{"compound": "AlCo4Fe4MnTi3Si3", "space_group": "P4/mmm", "method": "DFT-r2SCAN", "remark": "the magnetic order is undecided", "total magnetic moment per atom [Bohr magnetons per atom]": 0.38}
{"compound": "delafossite AgAlO2", "space_group": "R-3m", "system": "(01-12) surface", "method": "DFT-r2SCAN", "ionisation energy [eV]": 5.31}
{"compound": "Al2Zn2O5", "space_group": "C2/m", "method": "DFT-r2SCAN", "ΔEf [eV per atom]": -2.51}
{"compound": "Pd5CoSi2", "space_group": "P21/m", "method": "DFT-r2SCAN", "incompressibility [GPa]": 164}
{"compound": "Ga6PdFe5(011) surface", "space_group": "Immm", "method": "DFT-r2SCAN", "γ_surf [J/m^2]": 1.46}
{"compound": "ordered Sn0.25Ge0.5Si0.25", "space_group": "Pca21", "method": "DFT-r2SCAN", "mass density [g cm⁻³]": 4.92, "energy relative to competing phases [meV atom⁻¹]": 43, "E_coh per atom [eV per atom]": 3.88}
{"compound": "Ir2TiBa4O12", "space_group": "R-3m", "method": "DFT-r2SCAN", "incompressibility [GPa]": 69}
{"compound": "HfV4O6", "space_group": "C2", "method": "r2SCAN+U", "ΔEf [eV per atom]": -2.57}
{"compound": "Ta4HfGa4Sr6BaO24", "space_group": "R3", "method": "DFT-r2SCAN", "cell volume per atom [A^3/atom]": 12.6}
{"compound": "LiFeCr4S8", "space_group": "F-43m", "system": "start: HSE06", "method": "DFT (HSE06)", "Eg (HSE06 starting point for G₀W₀) [eV]": 1.45}
{"compound": "WO (tungsten monoxide)", "space_group": "P42/mmc", "method": "r2SCAN+U", "ΔEf [eV per atom]": -0.85}
{"compound": "TaZrInN4", "space_group": "Imma", "method": "DFT-r2SCAN", "mass density [g cm⁻³]": 7.96, "E_coh per atom [eV per atom]": 6.13}
{"compound": "Ge2SiP4", "space_group": "P-42m", "method": "r2SCAN+rVV10", "cell volume per atom [A^3/atom]": 19.6}
{"compound": "ScAlTiO5", "space_group": "P21/c", "method": "DFT-r2SCAN", "theoretical energy band gap [eV]": 3.93}
{"compound": "Cr2V2O10BP", "space_group": "C2", "method": "DFT-r2SCAN", "theoretical minimum direct band gap [eV]": 0.97}
{"compound": "IrRuO3", "space_group": "P21/m", "method": "DFT-r2SCAN", "remark": "the magnetic order is undecided", "highest magnetic moment on any atom [Bohr magnetons]": 0.95, "saturation magnetization [T]": 0.05, "unsigned degree of spin polarisation at EF [%]": 41}
{"compound": "Mo3Al4B2", "space_group": "C2/m", "method": "DFT-r2SCAN", "total magnetic moment per atom [Bohr magnetons per atom]": 0.00}
{"compound": "W2Th2O7", "space_group": "Fd-3m", "method": "DFT-r2SCAN", "E(lowest collinear) − E(noncollinear) [meV per magnetic atom]": 0.0, "stabilisation energy of non-collinear magnetic order at fixed crystal structure [meV per magnetic atom]": 0.0, "E(lowest coplanar or collinear) − E(noncoplanar) [meV per magnetic atom]": 0.0, "energy gain of the lowest magnetic state found (collinear or noncollinear) over the trial's own order [meV per magnetic atom]": 0.0, "m_net per magnetic atom (spins free to rotate) [Bohr magnetons]": 0.00, "net magnetization μ₀M with unconstrained spin directions [T]": 0.00}
{"compound": "SbI2Cl", "space_group": "P-1", "method": "r2SCAN+rVV10", "total magnetic moment per atom [Bohr magnetons per atom]": 0.00}
{"compound": "tetragonal zircon bismuth vanadate", "space_group": "I41/amd", "method": "DFT-r2SCAN", "ΔEf [eV per atom]": -2.12}
{"compound": "Mg2Y2O5", "space_group": "P-1", "method": "DFT-r2SCAN", "theoretical minimum direct band gap [eV]": 4.31}
{"compound": "V2N (divanadium nitride)", "space_group": "P-3m1", "method": "DFT-r2SCAN", "shear modulus [GPa]": 146, "Young's modulus [GPa]": 368}
{"compound": "MgPd4Pt35", "space_group": "I4/m", "method": "DFT-r2SCAN", "mass density [g cm⁻³]": 19.85, "energy relative to competing phases [meV atom⁻¹]": 0, "E_coh per atom [eV per atom]": 5.51, "density of states at the Fermi energy [per eV per atom]": 1.60}
{"compound": "GaAu3BaS4", "space_group": "P4/nmm", "method": "DFT-r2SCAN", "theoretical minimum direct band gap [eV]": 0.84}